According to r2SCAN+U, FeCaF₅ (No. 15) has a magnetization M of 0.00 Bohr magnetons per atom.
At the DFT-r2SCAN level, orthorhombic TaCeO₄ shows a magnetization M of 0.17 Bohr magnetons per atom.
According to DFT-PBE, Ir₂Ca₂Si (No. 15) has a magnetization M of 0.00 Bohr magnetons per atom.
According to DFT-r2SCAN, BeNi₄As (No. 31) has a magnetization M of 0.00 Bohr magnetons per atom.
At the DFT-r2SCAN level, Hf₂BTe MAX phase shows a magnetization M of 0.00 Bohr magnetons per atom.
At the r2SCAN+U level, MnMgLa₂O₆ (No. 14) shows a magnetization M of 0.00 Bohr magnetons per atom.
According to HSEsol, RbPS3 (C2221) has a magnetization M of 0.00 Bohr magnetons per atom.
According to r2SCAN+rVV10, SnLu₂Te₄ (No. 194) has a magnetization M of 0.00 Bohr magnetons per atom.
According to DFT-r2SCAN, Nb2Mn2FeB2 (Pmmn) has a magnetization M of 0.00 Bohr magnetons per atom.
At the DFT-r2SCAN level, Gd2NiCuGe2 (Pmc21) shows a magnetization M of 0.00 Bohr magnetons per atom.
According to r2SCAN+rVV10, NiRb₂P₂ (No. 63) has a magnetization M of 0.00 Bohr magnetons per atom.
According to DFT-r2SCAN, Ru₄CaSrAs₄ (No. 12) has a magnetization M of 0.00 Bohr magnetons per atom.
According to DFT-r2SCAN, CuDyRb₂Se₃ (No. 194) (remark: 4f moments left out) has a magnetization M of 0.00 Bohr magnetons per atom.
At the DFT-r2SCAN level, Co₂Y₃B₂N₃ (No. 139) shows a magnetization M of 0.02 Bohr magnetons per atom.
At the DFT-r2SCAN level, La2AgNiO5 (P4/mbm) (remark: the magnetic order is undecided) shows a magnetization M of 0.11 Bohr magnetons per atom.
At the DFT-r2SCAN level, RuV₂N (No. 194) shows a magnetization M of 0.00 Bohr magnetons per atom.